At the DFT-LDA level, NbRuRhGa (space group F-43m) shows an E_form of -0.46 eV/atom.
At the DFT-LDA level, Ga4PAs2Sb (space group R3m) shows an E_form of -0.27 eV/atom.
At the HSE level, ordered Ta0.5Nb0.5W (space group Fm-3m) (remark: doubtful: it includes the strain energy of another functional's geometry) shows an E_form of -0.07 eV/atom.
At the SevenNet-0 (machine-learned potential) level, PdZn2 (space group P-3m1) shows an E_form of -0.31 eV/atom.
At the PET-OMat-S (machine-learned potential) level, NbAg3SeTe3 (space group R3m) shows an E_form of -0.20 eV/atom.
At the r²SCAN+SOC level, VWC2 (space group Pmm2) shows an E_form of -0.16 eV/atom.
At the r²SCAN+SOC level, PdZr2Si2 (space group Immm) shows an E_form of -0.98 eV/atom.
According to HSE06+D3(BJ), Sc3H2FBr3I3 (space group Cm) has an E_form of -1.89 eV/atom.
At the HSE level, Ge2N2O (space group Cmc21) (remark: doubtful: two programs disagree under PBEsol) shows an E_form of -0.59 eV/atom.
According to GGA-PBEsol, Cu4CdLi5 (space group Cmmm) has an E_form of -0.04 eV/atom.
Measurements on Mg2V2O7 (phase not stated) find a formation enthalpy of -2836 kJ/mol, or -2.672 eV/atom (298 K). According to SCAN+rVV10, Mg2V2O7 (space group C2/m) has an E_form of -2.87 eV/atom.
At the RPA@r²SCAN level, half-Heusler SnPtTi shows an E_form of -0.88 eV/atom.
At the r²SCAN+D3(BJ) level, In2Ga2S3Te (space group Cm) shows an E_form of -0.66 eV/atom.
At the BLYP level, W2CSi (space group Pmn21) (remark: doubtful: it includes the strain energy of another functional's geometry) shows an E_form of 0.17 eV/atom.
According to r²SCAN+SOC, Rh3La2Ge (space group R-3m) has an E_form of -0.88 eV/atom.
At the GGA-PBEsol level, Al2InCNO (space group R-3m) shows an E_form of -0.90 eV/atom.
At the HSE level, GaAuYMg (space group F-43m) shows an E_form of -0.66 eV/atom.
At the rVV10 level, AlBi3Te6 (space group R3m) shows an E_form of -0.23 eV/atom.
According to HSE, Mg3CaAsSe2Cl (space group Immm) has an E_form of -1.42 eV/atom.
At the r²SCAN level, chalcopyrite AgAlSe2 (space group I-42d) shows an E_form of -0.74 eV/atom.
According to r²SCAN, BiLi6KO6 (space group R-3m) has an E_form of -1.89 eV/atom.
At the HSE level, CuCaGe (space group P63/mmc) shows an E_form of -0.42 eV/atom.
According to revTPSS, Mg4Cd2Te5Se (space group P1) (remark: doubtful: it includes the strain energy of another functional's geometry) has an E_form of -0.77 eV/atom.
At the SG4 level, ordered ZrIn0.5Al0.5 (space group P4/mmm) shows an E_form of -0.44 eV/atom.